We ran HISS on a Ge dangling bond (backed by two Si and one Ge) with added OH near the interface of SiO2 on relaxed Si0.5Ge0.5(001) (depth in Si₀.₅Ge₀.₅ = 0.5 Å, relative to interface 2) (remark: one site in one model; a metastable level in HSE06; a lower structure may be missing; the passivant doesn't stay bonded at the defect; the defect moves or rebonds away from this site; its rebonding leaves an atom further out short of a bond; its depth differs with its charge; the same calculation in HSE06 missed its lab check) and found that its transition level above valence band of Si0.5Ge0.5 (-1/-2) is 1.14 eV.